YTi₃Se (P4/nmm) by optB86b-vdW => density ρ 5.52 g/cc, signed distance to the hull of all other phases (positive above) 91 meV per atom, density of states at the Fermi level 0.75 per eV per atom
YRh₂Al₃ (P6/mmm) by DFT (r2SCAN) => density ρ 6.13 g/cc, signed distance to the hull of all other phases (positive above) 54 meV per atom, cohesive energy of the solid 5.23 eV/atom, density of states at the Fermi level 0.62 per eV per atom
CsTbCdTe₃ (Cmcm) by DFT (r2SCAN) => density ρ 5.66 g/cc, signed distance to the hull of all other phases (positive above) -18 meV per atom [measured: density 5.883 g/cm³ (orthorhombic, calculated from X-ray cell)]
TiTaCS2 (P3m1) by r2SCAN+rVV10 => density ρ 6.60 g/cc, signed distance to the hull of all other phases (positive above) 131 meV per atom, cohesive energy of the solid 6.55 eV/atom, density of states at the Fermi level 0.47 per eV per atom
orthorhombic I (Cmce) by r2SCAN+rVV10 => density ρ 5.18 g/cc, signed distance to the hull of all other phases (positive above) 0 meV per atom, cohesive energy of the solid 1.45 eV/atom [measured: density 4.933 g/cm³ (298 K), cohesive energy 1.11 eV per atom (298 K)]
ordered LiIn₀.₄Al₀.₆S₂ (C2) by DFT (r2SCAN) => density ρ 2.64 g/cc, signed distance to the hull of all other phases (positive above) 5 meV per atom, cohesive energy of the solid 3.98 eV/atom
FeTa2Se6 (P63/mcm) by r2SCAN+rVV10 => density ρ 7.73 g/cc, signed distance to the hull of all other phases (positive above) 26 meV per atom, cohesive energy of the solid 4.91 eV/atom
CsHgFeF₆ (F-43m) by r2SCAN+U => density ρ 5.34 g/cc, signed distance to the hull of all other phases (positive above) 64 meV per atom
ZnVF4 (I41md) by DFT (r2SCAN) => density ρ 4.45 g/cc, signed distance to the hull of all other phases (positive above) 23 meV per atom, cohesive energy of the solid 4.42 eV/atom
VO₂ (I4/m) by r2SCAN+U => density ρ 4.05 g/cc, signed distance to the hull of all other phases (positive above) 7 meV per atom [measured: VO2 (monoclinic, P21/c): density 4.65 g/cm³ (X-ray density)]
SrSnSe2 (P21/m) by vdW-DF-cx => density ρ 5.26 g/cc, signed distance to the hull of all other phases (positive above) 8 meV per atom
Rb₂AuF₄ (P2₁/c) by DFT (PBE) => density ρ 4.59 g/cc, signed distance to the hull of all other phases (positive above) 83 meV per atom, cohesive energy of the solid 3.28 eV/atom
NaGaH₄ (I-42m) by DFT (r2SCAN) => density ρ 2.10 g/cc, signed distance to the hull of all other phases (positive above) -30 meV per atom, cohesive energy of the solid 2.37 eV/atom
ordered Cs₀.₈K₀.₂Br (R-3m) by r2SCAN+rVV10 => density ρ 4.32 g/cc, signed distance to the hull of all other phases (positive above) 22 meV per atom, cohesive energy of the solid 3.17 eV/atom
YOsGa (Pnma) by DFT (r2SCAN) => density ρ 10.16 g/cc, cohesive energy of the solid 5.45 eV/atom, density of states at the Fermi level 0.67 per eV per atom
LiOsSi (P4/nmm) by DFT (r2SCAN) => density ρ 7.24 g/cc, cohesive energy of the solid 4.98 eV/atom, density of states at the Fermi level 0.472 per eV per atom
CsNa₂Pb₂Cl₇ (I4/mmm) by DFT (PBEsol) => density ρ 3.84 g/cc
Li₅Mg₃MoO₈F (P1) by DFT (r2SCAN) => density ρ 3.58 g/cc, cohesive energy of the solid 4.91 eV/atom
SrReOF₄ (C2/c) by DFT (r2SCAN) => density ρ 5.37 g/cc, signed distance to the hull of all other phases (positive above) 100 meV per atom, cohesive energy of the solid 5.15 eV/atom
Th6RuSi2 (I4/mcm) by DFT (r2SCAN) => density ρ 10.81 g/cc, signed distance to the hull of all other phases (positive above) 71 meV per atom, cohesive energy of the solid 6.16 eV/atom, density of states at the Fermi level 0.89 per eV per atom
LiMnFe2S4 (I-42m) by DFT (r2SCAN) => density ρ 3.16 g/cc, cohesive energy of the solid 4.12 eV/atom
KSrH₃ (P4/nmm) by DFT (PBE) => density ρ 2.38 g/cc, signed distance to the hull of all other phases (positive above) 50 meV per atom, cohesive energy of the solid 2.21 eV/atom
Li₃Sc₃Te₂O₁₂ (R3) by r2SCAN+rVV10 => density ρ 4.42 g/cc, signed distance to the hull of all other phases (positive above) 28 meV per atom, cohesive energy of the solid 5.34 eV/atom
Hf₄Co₂In₄Sn (P2/m) by DFT (r2SCAN) => density ρ 10.72 g/cc, signed distance to the hull of all other phases (positive above) 15 meV per atom, cohesive energy of the solid 4.68 eV/atom, density of states at the Fermi level 0.38 per eV per atom